First-principles data

compound & symmetry & method & result \\
\hline
monoclinic C$_{6}$H$_{8}$N$_{2}$ & P2$_{1}$/c & r2SCAN+rVV10 & E_above_hull 165 meV atom⁻¹; cohesive energy of the solid 4.72 eV atom⁻¹; mass per unit volume 1.33 g cm⁻³ \\
half-Heusler HfNiSi & - & r²SCAN & d$_{NN}$(Hf–Ni) 2.49 angstrom; d$_{NN}$(Ni–Si) 2.49 angstrom \\
Li5SbSe4 & Immm & r2SCAN shifted to the HSE06 gap & calculated onset–gap separation (E$_{onset}$ − E$_{gap}$) 0.40 eV; optical absorption edge at 10 μm⁻¹ (direct transitions only) 2.74 eV; direct optical absorption coefficient α at λ = 589 nm 5.3 per μm; theoretical maximum power conversion efficiency of a 0.5 μm thick solar cell from direct absorption 18.1 % \\
orthorhombic CoNb$_{4}$Te$_{4}$ & Pbam & r2SCAN+rVV10 & ⟨q$_{Bader}$⟩(Co) -1.06 e; ⟨q$_{Bader}$⟩(Nb) 1.00 e; ⟨q$_{Bader}$⟩(Te) -0.73 e \\